Calculated properties

Co$_3$Pt$_2$Al, (110) slab, approximately 8 Å in thickness, {110}-oriented in the parent tetragonal frame, titanium in place of the outermost aluminum
functional: DFT-r2SCAN
remark: doubtful
net magnetization: 0.9 Bohr magnetons per atom

OsHBr$_6$ (C2/m, no. 12)
functional: mBEEF
net magnetization: 0.4 Bohr magnetons per atom

MnAg$_7$AuCu$_2$ (Cm, no. 8)
functional: DFT-HSE06
net magnetization: 0.4 Bohr magnetons per atom

Ru2Co5, (0001) film, about 14 Å thick ({111} on the underlying cubic axes), with Ir for the outermost Ru
functional: DFT (LDA)
net magnetization: 1.2 Bohr magnetons per atom

CrAlSe$_3$ (P2$_1$/m, no. 11)
functional: HISS
net magnetization: 0.6 Bohr magnetons per atom

TaMn$_2$S$_6$ (C2/m, no. 12), 2D form, 1 monolayer
functional: DFT (LDA)
remark: doubtful: the k-mesh, or the interpolation on it, may be too coarse
net magnetization: 0.6 Bohr magnetons per atom

ferrous pyrophosphate (C2/m, no. 12)
functional: HSE12s
net magnetization: 0.7 Bohr magnetons per atom

FeCoNi3 (Cm)
functional: WC
net magnetization: 1.2 Bohr magnetons per atom